crystal & symmetry & case & method & remark & result \\
\hline
Pt$_2$In$_3$ & P-3m1, trigonal & - & OFR2 & - & average DOS within approximately ±0.4 eV of the Fermi level 0.253 states/eV per atom \\
BaAl$_4$O$_7$ & C2/c, monoclinic & neutral O-site vacancy (site 3 of 4), 48-atom cell, chemical potentials of the pure elements & HSE06 hybrid DFT & - & formation energy E$_f$ 6.1 eV \\
La$_3$Pt$_4$ & R-3, rhombohedral & Co atom occupying a Pt lattice site (site 2 of 3), 1 out of 16 & DFT (PBEsol) & - & average DOS within approximately ±0.4 eV of the Fermi level 0.482 states/eV per atom \\
SrGaP & Pnma, orthorhombic & (001) facet, 8.7 Å thin film & r2SCAN+rVV10 & doubtful & work function Φ 3.6 eV \\
Ba2AgIn7 & C222 & Zn substituting for In (site 1 of 5), 1 in 21 & PET-OMat-S (machine-learned potential) & - & energy of substitution 0.1 eV \\
ordered Si$_{0.5}$Ge$_{0.5}$ & Pnnm, orthorhombic & (001) facet, H-terminated 7.9 Å slab & rMS-RPBEl & doubtful: it includes the strain energy of another functional's geometry & surface energy referenced to the bulk and molecular H$_2$ 0.171 J/m^2 \\
Rh2AsBi & P21/c & - & HSE06 hybrid DFT & - & calculated energy gap 0.0 eV \\
Ti$_5$Ge$_3$ & P6$_3$/mcm, hexagonal & Mn atom occupying a Ge lattice site, 1 out of 12 & r2SCAN meta-GGA & - & average DOS within approximately ±0.4 eV of the Fermi level 0.749 states/eV per atom \\
Ta$_6$TiC$_7$ & R-3m, rhombohedral & Mo atom occupying a Ta lattice site (site 3 of 3), 16.7% Mo doping & MS-B86bl & - & average DOS within approximately ±0.4 eV of the Fermi level 0.345 states/eV per atom \\
VCr$_7$ & I4/mmm, tetragonal & (100) facet, 8.0 Å thin film & vdW-DF2 & doubtful: it includes the strain energy of another functional's geometry & surface formation energy 2.7 J/m^2 \\
SrFeO$_6$I & P312, trigonal & (11-20) facet, 10.4 Å thin film & DFT (PBEsol) & not the ground state; doubtful: two programs disagree under PBEsol & largest atomic spin magnetic moment 2.829 Bohr magnetons \\
ordered Sn$_{0.25}$Si$_{0.25}$Ge$_{0.5}$ & P-4m2, tetragonal & neutral Sn-on-Si antisite defect, 32-atom supercell & vdW-DF-C09 & - & calculated electronic gap between occupied and empty levels 0.037 eV \\